gallium mononitride (GaN), F–vacancy complex (F_N–Vac_Ga), charge +2, spin 3/2, about Cs symmetry, nucleus: Ga with 4 N at 1.93 to 1.95 Å, 1.94 Å from the atom with the most spin, mean of 2 alike | HSE (remark: a state with opposed spins is lower; the ground state is unsure) | CQ(⁶⁹Ga) 12.6 MHz | EFG asymmetry parameter η 0.16 | integrated spin magnetization in the atom's Voronoi volume -0.005 electrons | net s-electron spin within the atom's projector augmented-wave sphere -0.006 electrons | site-projected net spin of p character (PAW sphere) -0.011 electrons | atomic d spin population ρd (PAW sphere) 0.009 electrons
β-Ga2O3 in C2/m, N on O's site, charge 0, spin 1/2, on the O site with 3 Ga at a mean 1.87 Å, about Cs symmetry, nucleus: Ga with 3 O at 1.84 to 1.87 Å and 1 N at 1.88 Å, 1.88 Å from the atom with the most spin, mean of 2 alike | DD-PBE0 on HSE06 geometries | CQ(⁶⁹Ga) 15.9 MHz | integrated spin magnetization in the atom's Voronoi volume -0.001 electrons